First-principles data

1. an O vacancy with added H near the interface of nitrided SiO2 on the polar faces of 4H-SiC, 0.9 Å into the amorphous SiO2 from interface 1, the Si face, (0001), of 4H-SiC against nitrided SiO2: TASK (remark: one site in one model; shallow levels aren't counted) trap charge state in equilibrium with EF at Ev of 4H-SiC 1 e, lowest-formation-energy charge state at the 4H-SiC conduction band minimum -1 e